Simulation summary

r²SCAN+D3(BJ) run on AlGaInAs3 in P3m1, #156 finished: Debye temperature from elastic wave velocities = 321.6 K
PET-OMat-S+D3(BJ) (machine-learned potential) run on Ga3P2As in Imm2 finished: Debye temperature from elastic wave velocities = 381.9 K
vdW-DF-cx run on ordered Mg0.5Hg0.5S in R3m, #160 finished: Debye temperature from elastic wave velocities = 190.4 K
vdW-DF-C09 run on SrH2 in Pnma, on the lattice of BaH2 finished: Debye temperature from elastic wave velocities = 292.0 K